HSE06 gives a Ga vacancy near the interface of SiO2 on the polar faces of GaN (d = 6.0 Å from interface 1 into GaN, (0001) Ga-face of GaN abutting SiO2, NN: 4 N) (remark: one site in one model; the defect moves or rebonds away from this site) a net spin moment (charge state +1) of 0.00 μB and a shortest distance across the vacancy, N-N (charge state +1) of 1.51 Å.
RPBE//r2SCAN+rVV10 predicts that the reaction O-H* + (O)2Zr(C5H5)(NMe2)* → (O)3Zr(C5H5)* + HNMe2 (later ligand exchange; following O-H* + ZrCp(NMe2)3 → O-Zr(C5H5)(NMe2)2* + HNMe2 and then O-H* + O-Zr(C5H5)(NMe2)2* → (O)2Zr(C5H5)(NMe2)* + HNMe2; the grafted Zr is bonded to three O of the surface) on hydroxylated monoclinic HfO2(001), with 7.6 bridging OH per nm² (in-plane supercell area of 1.06 nm²) (remark: not checked against measurements) has a reaction energy (to the separated products) of 0.39 eV, a reaction energy (to the separated products, at the best site found) of -1.08 eV, a reaction energy (to the adsorbed products, before desorption) of 0.08 eV and a desorption energy of the gaseous product of 0.31 eV.
HSE06 predicts that the Tc_Mg defect in MgO (charge +3, spin 1, about D4h symmetry, nucleus: O with 6 Mg at 2.04 to 2.14 Å, 4.67 Å from the atom with the most spin, mean of 8 alike) has an isotropic ¹⁷O hyperfine coupling a of -0.18 MHz, an axial ¹⁷O hyperfine coupling b (A∥ = a + 2b) of -0.19 MHz, a quadrupole coupling eQVzz/h of ¹⁷O of -0.29 MHz, a field-gradient asymmetry η of 0.66, a net spin on the atom (in its Voronoi cell) of 0.001 electrons and a net p spin on the atom (in its PAW sphere) of 0.001 electrons.
r2SCAN gives a Zn atom (bonded to 5 O; to 4 O without the defect; 2.52 Å from the defect) at an O vacancy holding two H (charge +2; as one H on metal and a hydroxyl; the missing O was bonded to 1 Ga and 3 Zn; nearest metals Ga at 1.7 Å, Zn at 2.3 Å, Zn at 2.8 Å, Zn at 3.0 Å and Zn at 3.4 Å) in amorphous Ga-Zn-O with Ga:Zn = 1:2 (remark: such values missed their lab check; a learned potential made the glass) a quadrupole coupling C_Q of ⁶⁷Zn of 18.3 MHz and a field-gradient asymmetry η of 0.60.
detailed balance with unit sticking on r2SCAN+rVV10//rev-vdW-DF2 predicts that Al(hfac)(CH3)2 adsorbed on Al/Cu-terminated η2-CuAl(001) (axes b < c < a) (hfac: hexafluoroacetylacetonate) (remark: the same calculation in rev-vdW-DF2 missed its lab check on binding energies) has a log10 of the desorption rate constant in s⁻¹ (200 °C) of -11.9, a log10 of the desorption rate constant in s⁻¹ (300 °C) of -6.3 and a log10 of the desorption rate constant in s⁻¹ (400 °C) of -2.4.
non-spin-polarized r2SCAN+rVV10//rev-vdW-DF2 gives the reaction Si3H8* + Br* → SiH3SiH2SiH2* + HBr* on hexagonal MoSi2(10-11) (remark: the same calculation in rev-vdW-DF2 missed its lab check; these minima needn't be the lowest) a forward barrier from the local minimum just before the transition state of 1.666 eV and a reverse barrier from the local minimum just after the transition state of 0.968 eV.
HSE06 predicts that Os on Zn's site in wurtzite ZnO in P63mc (in its lowest form at each charge) (remark: not checked against measurements) has a change in formation energy at a hydrostatic volume change of -1.5% (charge +3, Fermi level at the valence band top) of 239 meV, a change in formation energy at a hydrostatic volume change of +1.5% (charge +3, Fermi level at the valence band top) of -240 meV, a change in formation energy at -2% biaxial strain in the (001) plane (charge +3, Fermi level at the valence band top) of 493 meV, a change in formation energy at +2% biaxial strain in the (001) plane (charge +3, Fermi level at the valence band top) of -554 meV, a change in formation energy at -1% strain under uniaxial stress along [100] in the most favourable orientation (charge +3, Fermi level at the valence band top) of 121 meV and a change in formation energy at +1% strain under uniaxial stress along [100] in the most favourable orientation (charge +3, Fermi level at the valence band top) of -28 meV.
optB88-vdW//rev-vdW-DF2 gives the SiH4* → SiH3* + H* step on PtSi(011) with Si termination, axes b < a < c, and 5.7 F per nm² preadsorbed (in-plane cell area 1.58 nm²) (remark: the same calculation in rev-vdW-DF2 missed its lab check on clean surfaces' barriers; the layer has a lower arrangement that the search missed; the surface itself rearranges; counts from the reactant's rearranged layer; it binds differently on the clean surface) an energy of the transition state less that on the clean surface, both relative to the gas of 0.07 eV.